Simulation summary

* Ag₂TlRbTe₂ (#58), P2/m-ordered, unlike-pair fraction 75%: DFT-PBEsol volume per atom 30.9 Å³/atom
* Pd₂Ge (#129), under biaxial strain of +1.2% in the (001) plane: DFT-r2SCAN volume per atom 15.7 Å³/atom
* LaFBr₂ (#160): rev-vdW-DF2 volume per atom 26.8 Å³/atom
* PbHgBeSe₄ (#82): DFT-PBEsol volume per atom 26.2 Å³/atom